DFT results

trigonal Cd3Mn3Se4Te2 (#156), lattice fixed to that of Mg3Mn3Se4Te2 by DFT (r2SCAN) => magnetic moment per atom 1.25 Bohr magnetons per atom
tetragonal Ti2NiAg (#123), lattice fixed to that of Sc2NiAg by rSCAN => magnetic moment per atom 0.71 Bohr magnetons per atom
orthorhombic SrEuIr4Ge4 (#65) by DFT (PBEsol) => magnetic moment per atom 0.69 Bohr magnetons per atom
tetragonal ScCu2NiB (#123), lattice fixed to that of ScIr2NiB by DFT (PBEsol) => magnetic moment per atom 0.00 Bohr magnetons per atom
orthorhombic MgVO3 (#63) by AM05 => magnetic moment per atom 0.20 Bohr magnetons per atom
TiMnTe4 (P-3m1), at 1 GPa by hybrid DFT (HSE06) => magnetic moment per atom 0.52 Bohr magnetons per atom
Fe2Ni2Tl (R-3m) by TM => magnetic moment per atom 1.25 Bohr magnetons per atom
monoclinic FeNi2Se4 (#12) by WC => magnetic moment per atom 0.31 Bohr magnetons per atom